{"formula": "BN", "sg": "F-43m", "case": "Cu on B's site, charge +1, spin 3/2, about Td symmetry, nucleus: N with 3 B at 1.54 Å and 1 Cu at 1.80 Å, 1.8 Å from the atom with the most spin, mean of 4 alike", "xc": "PBEsol on HSE06 geometries", "isotropic ¹⁴N hyperfine coupling a [MHz]": 3.21, "axial ¹⁴N hyperfine coupling b (A∥ = a + 2b) [MHz]": 5.12, "quadrupole coupling eQVzz/h of ¹⁴N [MHz]": 0.62, "net spin on the atom (in its Voronoi cell) [electrons]": 0.313}
{"formula": "Al diffusion along the Σ5 (210)[001] symmetric tilt grain boundary in fcc Ir", "xc": "RPBE", "remark": "the same calculation in r2SCAN missed its lab check", "migration barrier of the pair of substitutional Al and a vacancy on Ir sites (along [001]) [eV]": 1.33, "migration barrier of the pair of substitutional Al and a vacancy on Ir sites (along [1-20]) [eV]": 1.73, "migration barrier of the Al interstitial or interstitialcy (along [001]) [eV]": 1.40, "migration barrier of the Al interstitial or interstitialcy (along [1-20]) [eV]": 2.02}
{"formula": "reduced-density amorphous InGaZnO4 (ρ = 5.24 g cm⁻³)", "case": "Ga atom (bonded to 4 O; 3.46 Å from the defect) at an O vacancy (charge +2; the missing O was bonded to 1 In, 1 Ga and 1 Zn; nearest metals Zn at 1.8 Å, In at 2.3 Å, Ga at 2.5 Å, Ga at 3.5 Å and In at 4.0 Å)", "xc": "HSE06 on r2SCAN geometries", "remark": "such values missed their lab check; a learned potential made the glass; includes a lasting rearrangement of the glass", "quadrupole coupling C_Q of ⁷¹Ga [MHz]": -18.0}
{"formula": "Si–N bond scission by aqueous HF/HCl in the SiN_x model cluster Si(OH)2F-NHSiH3", "case": "reactants plus 3 explicit H2O, preformed etchant complex conc. 1 M, associative mechanism", "xc": "ωB97M-V/C-PCM//B3LYP-D4", "remark": "this method missed its lab check; ωB97M-V's Si-N barriers are far below those from measured etch rates", "Gibbs energy barrier at 25 °C (largest rise from the reactants or any minimum reached first) [kJ/mol]": 29.8, "log10 of the Eyring rate per bond in s⁻¹ (25 °C, 1 mol/L of preassociated etchant)": 7.6}
{"formula": "amorphous In-Ga-O with In:Ga = 1:2", "case": "In atom (bonded to 6 O; 3.50 Å from the defect) at an O vacancy holding two H (charge +2; as one H on metal and a hydroxyl; the missing O was bonded to 2 Ga; nearest metals Ga at 1.8 Å, Ga at 2.0 Å, Ga at 2.7 Å, In at 3.3 Å and In at 3.5 Å)", "xc": "r²SCAN", "remark": "such values missed their lab check, which had only other elements; a learned potential made the glass", "quadrupole coupling C_Q of ¹¹⁵In [MHz]": -119, "field-gradient asymmetry η": 0.66}
{"formula": "BH2 on I/Mo(321) at an I precoverage of 6.3 atoms/nm²", "case": "simulation cell of 1.11 nm² in the surface plane", "xc": "optB88-vdW//rev-vdW-DF2", "remark": "the same calculation in rev-vdW-DF2 missed its lab check on clean surfaces", "formation energy (against BH3(g) and H2(g)) [eV]": -1.88, "change in adsorption energy from the clean surface (positive if weaker) [eV]": 0.66}
{"formula": "In-Ga-Zn oxide (amorphous, 3:2:1 metal atomic ratio)", "case": "Ga atom (neighbours O at 1.80, 1.81, 1.91 and 2.08 Å; nearest metal Ga at 3.08 Å; 2.22 Å from the defect) at an O vacancy (charge +2; the missing O was bonded to 1 In, 1 Ga and 1 Zn; nearest metals Ga at 2.2 Å, In at 2.5 Å, Zn at 2.6 Å, In at 3.1 Å and Ga at 3.5 Å)", "xc": "r²SCAN", "remark": "not checked against measurements; a learned potential made the glass; without the cell's charged background, about 0.2 eV higher per unit of positive charge; with the core hole its sign may differ", "initial-state Ga 1s binding-energy shift (relative to its element's mean in the defect-free film) [eV]": 0.93, "initial-state Ga 1s binding-energy shift (relative to the same atom without the defect) [eV]": 1.02}
{"formula": "reaction Co(Me-amd)2(g) + 2/3 Si3H8(g) → CoSi2(s) + 2 CH3CHNCH3(g) + 2 HCN(g) + 11/3 H2(g)", "case": "Me-amd: N,N'-dimethylacetamidinate", "xc": "rev-vdW-DF2", "remark": "this method missed its lab check, putting depositions too far uphill", "electronic reaction energy [eV]": 0.79, "reaction free energy with each gas at 1 bar (200 °C) [eV]": -3.35, "reaction free energy with each gas at 1 bar (300 °C) [eV]": -4.09, "reaction free energy with each gas at 1 bar (400 °C) [eV]": -4.83}
{"formula": "zinc-blende InP", "sg": "F-43m", "case": "As on In's site, charge +1, 1 unpaired electron, no free-carrier scattering, 1e20 defects/cm³", "xc": "r2SCAN + T-matrix and Boltzmann transport", "remark": "this method missed its lab check on dopants that give free carriers; the defect's scattering is probably a little low; leaves out scattering by the defect's spin or reorientation", "reduction of the lattice thermal conductivity at 300 K [%]": 70, "added thermal resistivity at 300 K [m K/kW]": 36}
{"formula": "monoclinic HfO2", "case": "vanadium at the hafnium position, charge 0, spin 1/2, about C1 symmetry, nucleus: O with 1 V at 2.08 Å and 3 Hf at 2.15 to 2.25 Å, 2.08 Å from the atom with the most spin", "xc": "HSE", "principal ¹⁷O hyperfine value (smallest in size) [MHz]": -0.81, "principal ¹⁷O hyperfine value (middle in size) [MHz]": 2.56, "principal ¹⁷O hyperfine value (largest in size) [MHz]": 7.04, "core-polarization part of the isotropic ¹⁷O hyperfine coupling [MHz]": -1.60}
{"formula": "amorphous Ga-Zn-O with Ga:Zn = 2:1", "case": "O atom (bonded to 2 Ga and 2 Zn; 3.73 Å from the defect) at an O vacancy holding two H (charge 0; as two H on metals; the missing O was bonded to 2 Ga and 1 Zn; nearest metals Ga at 1.7 Å, Ga at 1.9 Å, Zn at 2.0 Å, Zn at 3.0 Å and Ga at 3.1 Å)", "xc": "HSE06 on r2SCAN geometries", "remark": "such values missed their lab check; a learned potential made the glass", "quadrupole coupling C_Q of ¹⁷O [MHz]": 2.87}
{"formula": "quartz (O2Si)", "sg": "P3221", "case": "(Zr_Si + Cu_i) complex, charge 0, spin 1/2, about C1 symmetry, nucleus: O with 2 Si at 1.63 to 1.64 Å and 1 Cu at 2.13 Å, 2.13 Å from the atom with the most spin", "xc": "r2SCAN on HSE06 geometries", "remark": "this charge is never the stable one; in a test radical the isotropic part was over 25% off the all-electron value", "isotropic ¹⁷O hyperfine coupling a [MHz]": -31.6, "axial ¹⁷O hyperfine coupling b (A∥ = a + 2b) [MHz]": -2.41}